First-principles data

According to LAK on r²SCAN geometries, an O atom (bonded to 2 In and 1 Ga; 2.98 Å from the defect) at an O vacancy holding one H (charge -1; as H on metal; the missing O was bonded to 1 In, 1 Ga and 1 Zn; nearest metals In at 1.5 Å, Ga at 1.6 Å, Ga at 2.6 Å, Ga at 3.5 Å and Ga at 3.6 Å) in InGaZnO$_{4}$ (amorphous) (remark: such values missed their lab check; a learned potential made the glass; the structure isn't a minimum in HSE06; metals trap two of the electrons, and in HSE06 such forms are almost never as stable as charge +1) has a ¹⁷O C_Q of 5.29 MHz.